First-principles data

With r²SCAN, we obtain for Ti3Be4C5 (R-3m) a magnetization M of 0.00 Bohr magnetons per atom. With optB86b-vdW, we obtain for Tl2In (Immm) a magnetization M of 0.00 Bohr magnetons per atom. With r²SCAN, we obtain for Ti2TaRe3 (P-3m1) a magnetization M of 0.00 Bohr magnetons per atom. Calculations on AgAlP2S6 (P2/c) with HSE06+D3 yield a magnetization M of 0.00 Bohr magnetons per atom. With r2SCAN+rVV10, we obtain for NdScTe6 (Pmmn) (remark: 4f moments left out) a magnetization M of 0.00 Bohr magnetons per atom. Calculations on CsB3Se5 (P2_1/c) with r²SCAN yield a magnetization M of 0.00 Bohr magnetons per atom. Calculations on Ti2O2Te (I4/mmm) with r2SCAN+U yield a magnetization M of 0.00 Bohr magnetons per atom. With r²SCAN, we obtain for ScP3O9 (Cc) a magnetization M of 0.00 Bohr magnetons per atom. With r²SCAN, we obtain for AgNiAuO4 (P2/m) a magnetization M of 0.00 Bohr magnetons per atom. With r2SCAN+rVV10, we obtain for Li5In10As (P4/mmm) a magnetization M of 0.00 Bohr magnetons per atom. Calculations on TiTe3 (P2_1/m) with r2SCAN+rVV10 yield a magnetization M of 0.00 Bohr magnetons per atom. Calculations on MgAl2Ti3O10 (Cm) with r²SCAN yield a magnetization M of 0.00 Bohr magnetons per atom.